MnNiAg2 (space group P4/mmm) by LDA (remark: without LO-TO splitting) => highest-frequency Γ mode without LO–TO splitting 222 cm^-1
Nb1 S2 Te2 W1 (space group P3m1), ε_[1-100] = +1.6%, uniaxial by PBE+D3(BJ) => lattice parameter along the a axis 3.424 Å, c 12.83 Å, ρ 7.672 g/cc, mean nearest-neighbour (NN) spacing 2.543 Å, shortest W–neighbor distance in the first coordination shell 2.438 Å, largest W–ligand distance in the first coordination shell 2.735 Å
Ba2 Bi1 Nb1 O6 (space group Amm2) by PBEsol (remark: doubtful) => electron band mass 2.60 mₑ
Br3 Cl3 Cs2 Pb2 (space group P-4m2), at 1 GPa by PET-MAD-S 1.6 (machine-learned potential) => volume 37.7 A^3/atom